Simulation summary

Rb2HSeI (space group P21/m) was studied in PET-OMAD-S+D3(BJ) (machine-learned potential) (remark: doubtful: it relaxed to a cell whose proportions differ from the given one's by over 8%), where its VRH shear modulus G equals 5.17 GPa, its polycrystalline Young's modulus (Hill) equals 13.49 GPa, its polycrystalline Poisson's ratio ν (Hill average) equals 0.305, its longitudinal sound velocity v_l (polycrystalline) equals 2.159 km s⁻¹, its v_t (polycrystal) equals 1.143 km s⁻¹ and its Debye temperature Θ_D from the average sound velocity equals 120.2 K.
ZnSn2Cd2Se5 (space group R3m) was studied in HSE06 hybrid DFT, where its theoretical minimum vertical band gap equals 1.102 eV.
PtBa2O4 (space group Pbam) was studied in HSE06 hybrid DFT, where its volume per atom equals 16.0 Å³ per atom.
In3ZnPTeSe3 (space group P1) was studied in BEEF-vdW, where its average electron effective mass equals 0.10 m0.
Within DFT (PBEsol), NiPt2Fe3 (space group P4/mmm) is found to have a volume per atom of 12.6 Å³ per atom.
Within r2SCAN meta-GGA, GaV3C2 (space group P6_3/mmc) is found to have an E_f of -0.64 eV per atom.
La2SH4 (space group R-3m) was studied in DFT-LDA, where its theoretical E_gap equals 1.71 eV.
Within r2SCAN meta-GGA, europium disilicide (EuSi2) (space group I4/mmm) is found to have a magnetization M of 2.27 μ_B/atom.
Within DFT (PBEsol), KCdAs (space group P4/nmm) is found to have a volume per atom of 26.7 Å³ per atom.
CuNiMn (space group I4mm) was studied in r2SCAN meta-GGA (remark: without LO-TO splitting), where its ω_max(Γ) equals 256 cm⁻¹.
Within HSE06+D3(BJ), Hf3Te2 (space group I4/mmm) is found to have a theoretical E_gap of 0.00 eV.
Sn3NiN (space group Cmcm) was studied in PET-OMat-S (machine-learned potential), where its VRH shear modulus G equals 25.18 GPa, its polycrystalline Young's modulus (Hill) equals 68.84 GPa, its polycrystalline Poisson's ratio ν (Hill average) equals 0.367, its longitudinal sound velocity v_l (polycrystalline) equals 3.873 km s⁻¹, its v_t (polycrystal) equals 1.776 km s⁻¹ and its Debye temperature Θ_D from the average sound velocity equals 228.1 K.
Cd2PtO4 (space group Pbam) was studied in TASK, where its average electron effective mass equals 0.30 m0.
Al2GaInN4 (space group R3m) was studied in DFT (PBEsol), where its E_f equals -0.79 eV per atom.
Li3SeO4F (space group P-43m) was studied in SevenNet-0 (machine-learned potential), where its lowest Γ-point phonon frequency excluding acoustic modes (imaginary reported as negative) equals -124.7 cm⁻¹.
Within r2SCAN meta-GGA, HfTa2 (space group P-6m2) is found to have a ρ of 15.52 g/cc, a mean nearest-neighbour distance of 2.813 Å, a length of lattice vector a of 4.870 Å, a c lattice constant of 2.815 Å and an average distance from the Ta site to the atoms in its nearest-neighbour shell of 3.052 Å.